DFT results

r2SCAN+rVV10 run on a single Ag adatom at an A step (with a square microfacet) of Os(0001) finished: distance to the nearest Os atom at the step's foot = 2.78 Å, QTAIM charge at the foot of the step = 0.06 e, absolute value of the Hirshfeld magnetic moment at the step's foot = 0.00 μB